Computed values

At the PBEsol ΔSCF on r2SCAN+rVV10 geometries level, a surface Hf atom (bonded to 4 O, and to N of the adsorbate; 0.6 Å below the adsorbate-free surface's top heavy atom) beside intact adsorbed SiMe3(NMe2) on bare m-HfO2(001) surface (0.95 nm⁻² coverage) (remark: its lab check passed, but had no case like this; the surface is metastable, as it has a lower form; its calibration, in a metal, may not carry over; a bond of the surface opens; less sure for a transition metal in a compound) shows a binding energy Eb of the hafnium 4f7/2 level with respect to the vacuum level of the surface without adsorbates (calibrated to one measured line) of 21.80 eV.

According to r2SCAN ΔSCF on r2SCAN+rVV10 geometries, a Hf atom (in a molecule with no bond to the surface; bonded to 4 N) of intact adsorbed Hf(NEt2)4 on β-Si3N4(0001) with 6.0 NH2 and 6.0 NH per nm² (coverage 0.67 per nm²) (remark: its lab check passed, but had no case like this; its calibration, in a metal, may not carry over; less sure for a transition metal in a compound) has a binding energy Eb of the hafnium 4f7/2 level with respect to the vacuum level of the surface without adsorbates (calibrated to one measured line) of 19.47 eV.

At the HSE06 ΔSCF on r2SCAN+rVV10 geometries level, a Hf atom (in C8H26HfN4; bonded to 4 N, and to 2 O of the surface) of reacted Hf(NMe2)4 (turned into C8H26HfN4 (with H2 from the slab, on O)) on hydroxylated (001) surface of monoclinic ZrO2 with 7.5 bridging OH groups per nm² (0.93 nm⁻² coverage) (remark: its lab check passed, but had no case like this; its calibration, in a metal, may not carry over; other products may be lower; less sure for a transition metal in a compound) shows a binding energy Eb of the hafnium 4f7/2 level with respect to the vacuum level of the surface without adsorbates (calibrated to one measured line) of 20.90 eV.